Formula; System; Functional; Remark; Result
reaction MoH2(EtCp)2* + H* → MoH2(EtCp)* + EtCpH* on Mo(110); EtCpH: 1-ethylcyclopentadiene; harmonic transition-state theory on rev-vdW-DF2; "this method missed its lab check on barriers; an adsorbate's ring lies on the surface, and has nearly left its metal; a much lower path may exist; only an estimate, as no saddle converged"; "log10(kf/s⁻¹) at 200 °C, per site at unit coverages -12.9; log10(kf/s⁻¹) at 300 °C, per site at unit coverages -8.3; log10(kf/s⁻¹) at 400 °C, per site at unit coverages -5.0"
bond scission of adsorbed CH3C(O)CHC(CH2)O that gives CH2C(O)CHC(CH2)O* and H* on rhodium (100); -; harmonic transition-state theory on optB88-vdW//rev-vdW-DF2; the same calculation in rev-vdW-DF2 missed its lab check on barriers; "200 °C forward rate constant, log10(k/s⁻¹) 10.5; 300 °C forward rate constant, log10(k/s⁻¹) 10.9; 400 °C forward rate constant, log10(k/s⁻¹) 11.2; log10 of the reverse reaction rate per site in s⁻¹ at unit coverages and 300 °C 6.5"
reaction Ru(EtCp)(dmpd)* → Ru(dmpd)* + (EtCp)* on Ru(0001) precovered with 7.5 CO per nm²; 1.59 nm² cell, dmpd: 2,4-dimethylpentadienyl; harmonic transition-state theory on optB88-vdW//rev-vdW-DF2; "the same calculation in rev-vdW-DF2 missed its lab check on clean surfaces' barriers; a lower path may have been missed; the saddle is mainly another motion than the bond's breaking; may be too fast, as any rise to the separated fragments isn't counted"; "200 °C forward rate constant, log10(k/s⁻¹) 3.9; 300 °C forward rate constant, log10(k/s⁻¹) 5.5; 400 °C forward rate constant, log10(k/s⁻¹) 6.6"
the reaction Si2H6* → 2 SiH3* on Si-terminated CoSi2(111) precovered with 1.3 iPr-amd per nm²; 1.49 nm² cell, iPr-amd: N,N'-diisopropylacetamidinate; harmonic transition-state theory on RPBE//rev-vdW-DF2; the reactant is unbound in this method, so this means little; "200 °C forward rate constant, log10(k/s⁻¹) -11.8; 300 °C forward rate constant, log10(k/s⁻¹) -7.9; 400 °C forward rate constant, log10(k/s⁻¹) -5.1"
reaction SiCl4* → SiCl3* + Cl* on Ni-terminated δ-Ni2Si(100) (axes b < a < c) precovered with 5.7 Cl per nm²; 1.05 nm² of surface per periodic cell; harmonic transition-state theory on rev-vdW-DF2; "this method missed its lab check on clean surfaces' barriers; DFT didn't follow the whole path; may be too fast, as any rise to the separated fragments isn't counted"; "200 °C forward rate constant, log10(k/s⁻¹) 4.4; 300 °C forward rate constant, log10(k/s⁻¹) 5.7; 400 °C forward rate constant, log10(k/s⁻¹) 6.6"
step SiBrN(CH3)2* → N(CH3)2* + SiBr* on the tetragonal polymorph of MoSi2, (110) facet, Mo/Si-terminated; -; harmonic transition-state theory on RPBE//rev-vdW-DF2; -; "200 °C forward rate constant, log10(k/s⁻¹) 4.3; 300 °C forward rate constant, log10(k/s⁻¹) 5.9; 400 °C forward rate constant, log10(k/s⁻¹) 7.0; log10 of the reverse reaction rate per site in s⁻¹ at unit coverages and 300 °C 6.8"
Al(C2H5)F_ads → Al(C2H5)_ads + F_ads on aluminum-terminated NiAl(100); -; harmonic transition-state theory on rev-vdW-DF2; this method missed its lab check on barriers; "200 °C forward rate constant, log10(k/s⁻¹) 8.8; 300 °C forward rate constant, log10(k/s⁻¹) 9.5; 400 °C forward rate constant, log10(k/s⁻¹) 10.0; log10 of the reverse reaction rate per site in s⁻¹ at unit coverages and 300 °C 5.9"
elementary step WCl6* → WCl5* + Cl* on the Si termination of tetragonal WSi2(112) at 18.5 nm⁻² W precoverage; 1.24 nm² of surface per periodic cell; harmonic transition-state theory on optB88-vdW//rev-vdW-DF2; "the same calculation in rev-vdW-DF2 missed its lab check on clean surfaces' barriers; an adsorbed state may be short-lived; it may split as it lands; the layer is metastable; only an estimate, as no saddle converged"; "200 °C forward rate constant, log10(k/s⁻¹) 12.1; 300 °C forward rate constant, log10(k/s⁻¹) 12.1; 400 °C forward rate constant, log10(k/s⁻¹) 12.1; log10 of the reverse reaction rate per site in s⁻¹ at unit coverages and 300 °C -26.7"
elementary step N2O* → NO* + N* on EtCp-covered Ir(111) (1.9 EtCp nm⁻²); 1.61 nm² of surface per periodic cell; harmonic transition-state theory on r2SCAN+rVV10//rev-vdW-DF2; the same calculation in rev-vdW-DF2 missed its lab check on clean surfaces' barriers; "200 °C forward rate constant, log10(k/s⁻¹) 5.9; 300 °C forward rate constant, log10(k/s⁻¹) 7.2; 400 °C forward rate constant, log10(k/s⁻¹) 8.2; base-10 logarithm of the reaction probability per incident gas molecule at 300 °C, if not blocked by the layer -0.4"
the reaction Al(CH3)2Cl* → Al(CH3)Cl* + CH3* on Al-terminated RuAl(100) precovered with 6.5 CH3 per nm²; 1.07 nm² cell; harmonic transition-state theory on RPBE//rev-vdW-DF2; "an adsorbed state may be short-lived; the saddle has no imaginary mode on a rigid slab; the layer rearranges into a higher form than its reference, and a lower one may exist; may be too fast, as any rise to the separated fragments isn't counted; the reactant is unbound in this method, so this means little"; "200 °C forward rate constant, log10(k/s⁻¹) -19.3; 300 °C forward rate constant, log10(k/s⁻¹) -14.1; 400 °C forward rate constant, log10(k/s⁻¹) -10.5"
reaction Pt(CH3)2(CO)2* + O* → Pt(CH2)(CH3)(CO)2* + OH* on the Pt(111) surface; -; harmonic transition-state theory on RPBE//rev-vdW-DF2; -; "log10(kf/s⁻¹) at 200 °C, per site at unit coverages -4.5; log10(kf/s⁻¹) at 300 °C, per site at unit coverages -1.5; log10(kf/s⁻¹) at 400 °C, per site at unit coverages 0.6"
reaction Al(EtCp)Cl* → AlCl* + (EtCp)* on Al/Ir-terminated IrAl(110); -; harmonic transition-state theory on optB88-vdW//rev-vdW-DF2; "the same calculation in rev-vdW-DF2 missed its lab check on barriers; an adsorbate's ring lies on the surface, and has nearly left its metal"; "200 °C forward rate constant, log10(k/s⁻¹) 11.0; 300 °C forward rate constant, log10(k/s⁻¹) 11.4; 400 °C forward rate constant, log10(k/s⁻¹) 11.6"
AlCl2I* → AlClI* + Cl* on θ-CuAl2(101) (Al/Cu-terminated); -; harmonic transition-state theory on rev-vdW-DF2; this method missed its lab check on barriers; "200 °C forward rate constant, log10(k/s⁻¹) 11.9; 300 °C forward rate constant, log10(k/s⁻¹) 12.0; 400 °C forward rate constant, log10(k/s⁻¹) 12.1; log10 of the reverse reaction rate per site in s⁻¹ at unit coverages and 300 °C 11.9; log10 of the reactive sticking coefficient at 300 °C 0.0"
surface reaction SiH2I2* → SiH2I* + I* on CsCl-type RuSi (110), Ru/Si-terminated, carrying 12.3 F per nm² beforehand; 0.97 nm² of surface per periodic cell; harmonic transition-state theory on r2SCAN+rVV10//rev-vdW-DF2; "the same calculation in rev-vdW-DF2 missed its lab check on clean surfaces' barriers; the surface itself rearranges; the layer rearranges into a lower form than its reference; an adsorbed state may be short-lived; it may split as it lands; the layer has a lower arrangement that the search missed; counts from the reactant's rearranged layer; the top may be too high, as its layer is in a higher form than the reactant's; may include a further rebuilding of the surface; only an estimate, as no saddle converged; further bonds break past the saddle"; "200 °C forward rate constant, log10(k/s⁻¹) -3.7; 300 °C forward rate constant, log10(k/s⁻¹) -1.0; 400 °C forward rate constant, log10(k/s⁻¹) 0.8"
the reaction cyclo[C(CH)CCHCHCH]* → cyclo[C(CH)CCCHCH]* + H* on Al-terminated Ni2Al3(10-11); -; harmonic transition-state theory on optB88-vdW//rev-vdW-DF2; the same calculation in rev-vdW-DF2 missed its lab check on barriers; "200 °C forward rate constant, log10(k/s⁻¹) 1.0; 300 °C forward rate constant, log10(k/s⁻¹) 3.1; 400 °C forward rate constant, log10(k/s⁻¹) 4.6; log10 of the reverse reaction rate per site in s⁻¹ at unit coverages and 300 °C 2.1"
the reaction Hf(NH2)CpCl2* → Hf(NH2)CpCl* + Cl* on Hf/N-terminated HfN(100); -; harmonic transition-state theory on RPBE//rev-vdW-DF2; -; "200 °C forward rate constant, log10(k/s⁻¹) 9.8; 300 °C forward rate constant, log10(k/s⁻¹) 10.3; 400 °C forward rate constant, log10(k/s⁻¹) 10.7"